## Nb₃CrAl₂C₂ (P3m1, No. 156), Sn_Al center (15-fold site), 1 of 8 replaced
DFT (PBEsol) results
electronic density of states near the Fermi level (within about 0.4 eV): 0.537 states/eV per atom

## MnNiSe₂O₈ (P-3m1, No. 164), neutral Mn_Se center, 36-atom supercell
r²SCAN+rVV10 results
remark: not the ground state
cell spin magnetic moment: 22 μB
maximum atom-resolved spin moment: 4.392 μB

## NbMo₂Se₄Te₂ (Cm, No. 8)
rVV10 results
enthalpy of formation: -0.49 eV/atom

## CaFeRuSiP (Imm2)
PBEsol+DMFT results
largest long-lived d-shell local moment in the paramagnetic state: 0.441 μB
maximum equal-time d-shell moment: 1.736 μB
mass enhancement factor: 1.394

## (10-11)-oriented NiCu surface (R-3m, No. 166), 6.4-Å-thick slab
DFT-LDA results
remark: doubtful: it includes the strain energy of another functional's geometry
surface energy: 2.81 J/m²

## MgNb₃O₈ (Cm, No. 8), Cl_O center (site 2 of 8), 12.5% Cl doping
r2SCAN meta-GGA results
electronic density of states near the Fermi level (within about 0.4 eV): 0.351 states/eV per atom

## Zn₄B₆O₁₃ (I-43m, No. 217), Cu_Zn center, 1 of 8 replaced
DFT (PBEsol) results
cell spin magnetic moment: 1 μB
maximum atom-resolved spin moment: 0.626 μB

## EuZnSbF, film, in (100) orientation,, ~8 Å thick
r2SCAN meta-GGA results
net magnetization: 1.75 Bohr magnetons per atom

## Ba₂CuPd₅O₈ (P-4m2, No. 115)
MACE-MPA-0 (machine-learned potential) results
cell volume per atom: 13.5 Å³/atom

## PbCGe₂Si₆ (Cm, No. 8)
r2SCAN meta-GGA results
ρ_calc: 4.516 g/cc
⟨d_NN⟩: 2.225 Å
cell parameter a: 20.05 Å
lattice parameter b: 3.785 Å
lattice constant c: 5.358 Å
∠(a, c) of the conventional cell: 105.4 deg

## Hf₂Pt₃Ni₃ (P6₃/mmc, No. 194), Y_Hf center (site 2 of 2), 1 of 12 replaced
rVV10 results
electronic density of states near the Fermi level (within about 0.4 eV): 0.361 states/eV per atom

## ordered Ba₂Si₀.₅Ge₀.₅ (R-3m, No. 166), neutral V_Ba center (next to 1 Ge and 3 Si), 24-atom supercell
r2SCAN meta-GGA results
remark: doubtful: the moment doesn't fit the electron count, so bands are partly filled on this k-mesh
calculated max. energy gap near E_F: 0.335 eV
calculated HOMO-LUMO energy gap ΔE_HL: 0.000 eV

## Ti₃CN₂ (P4/nmm, No. 129), neutral V_C center, 48-atom supercell, elemental reference states
r2SCAN meta-GGA results
defect formation enthalpy ΔH_f: 1.30 eV

## (100)-oriented YAgS₂ surface (C2, No. 5), 10.0-Å-thick slab
HISS results
EA: 3.82 eV

## Sr2Sn, (001) film, about 10 Å thick, with Ca for the outermost Sr
r2SCAN meta-GGA results
calculated E_g (direct): 0.495 eV

## (100)-oriented ordered In₀.₂Al₀.₈P₀.₄As₀.₆ surface (Imm2, No. 44), 8.0-Å-thick slab
optB86b-vdW results
calculated E_g (direct): 1.369 eV

## Ba₃RuN₃ (P6₃/m, No. 176), neutral V_N center, 28-atom supercell
DFT (PBEsol) results
electronic density of states near the Fermi level (within about 0.4 eV): 0.711 states/eV per atom

## Ca₂AuGe₂ (C2/m, No. 12)
DFT (PBEsol) results
B_0: 64 GPa

## La₂Rh₄AuAs₃ (P-4m2, No. 115), neutral Rhᵢ center, 30-atom supercell
HSE06 hybrid DFT results
remark: doubtful: the average over energy may be far from the value at the Fermi level itself, and can even change the other way
electronic density of states near the Fermi level (within about 0.4 eV): 0.374 states/eV per atom

## US₂O₉ (P-1, No. 2), N_O center (site 2 of 9), 2.78% N doping
HSE06 hybrid DFT results
calculated HOMO-LUMO energy gap ΔE_HL: 2.845 eV
cell spin magnetic moment: 1 μB
maximum atom-resolved spin moment: 0.575 μB

## NaLiNb2Se4 (P-3m1), (10-10) surface, 9.1 Å film
SOGGA results
remark: doubtful: it includes the strain energy of another functional's geometry
surface energy: 1.24 J/m²

## Ti2Se3 (P21/m), neutral Ti vacancy (site 2 of 2), 30-atom cell, Se-rich
r2SCAN meta-GGA results
defect formation enthalpy ΔH_f: -1.02 eV

## Ga₂AlBAs₄ (Cm, No. 8)
PET-OMat-S (machine-learned potential) results
cell volume per atom: 21.0 Å³/atom

## stannite Cu₂ZnSnS₄, Be_Sn center, 1 of 4 replaced
DFT (PBEsol) results
ΔE_sub: -0.42 eV

## Mg2SeTe (I-42d), (110) surface, 8.8 Å film
MS-B86bl results
remark: doubtful: it includes the strain energy of another functional's geometry
surface energy: 0.35 J/m²

## (100)-oriented MnPdP surface (P4/nmm, No. 129), 7.3-Å-thick slab
HSE12s results
electron spin polarization in an energy window around E_F: 7.96 %
maximum atom-resolved spin moment: 4.286 μB

## (110)-oriented ordered InSe₀.₅S₀.₅ surface (Pmn2₁, No. 31), 3.8-Å-thick slab
PBEsol+D3(BJ) results
EA: 4.64 eV

## InMnGaF6 (P312)
HSE06 hybrid DFT results
cell parameter a: 5.463 Å
lattice constant c: 5.968 Å
ρ_calc: 3.806 g/cc
⟨d_NN⟩: 2.033 Å
minimum atomic pair distance r_min: 1.906 Å

## Y₈Si₅As (I-4, No. 82), neutral V_Y center (site 2 of 2), 28-atom supercell, elemental reference states
r2SCAN meta-GGA results
defect formation enthalpy ΔH_f: 2.86 eV

## Zn2SeTe (I-42d)
DFT (PBEsol) results
cell volume per atom: 25.1 Å³/atom

## (11-20)-oriented Sr₂AsI surface (R-3m, No. 166), 18.2-Å-thick slab
HISS results
EA: 2.07 eV

## AuAg (P-3m1)
r²SCAN+rVV10+SOC results
remark: doubtful: it includes the strain energy of another functional's geometry
enthalpy of formation: -0.03 eV/atom
observed: Ag0.5Au0.5 (alloy, Fm-3m): formation enthalpy = -0.95 kcal/mol (solid solution)